DFT results

HISS predicts that a vacancy on the Ga site near the interface of SiO2 on both polar surfaces of Al0.25Ga0.75N (distance into Al0.25Ga0.75N from interface 1 of 5.8 Å, interface 1 being the metal-polar (0001) face of Al0.25Ga0.75N against SiO2, neighbours 4 N) (remark: one site in one model; the same calculation in HSE06 missed its lab check) has an E(0/-1) − E_V, with E_V of Al0.25Ga0.75N of 1.92 eV.
hybrid DFT (HSE06) gives a Ga vacancy decorated with H near the interface of a Si3N4 overlayer on the polar faces of Al0.25Ga0.75N (3.2 Å from interface 1 on the Al0.25Ga0.75N side, metal-face Al0.25Ga0.75N(0001) in contact with Si3N4) (remark: one site in one model; the defect moves or rebonds away from this site; includes a wider rearrangement of the stack; this method missed its lab check) an E(+4/0) − E_V, with E_V of Al0.25Ga0.75N of 0.72 eV.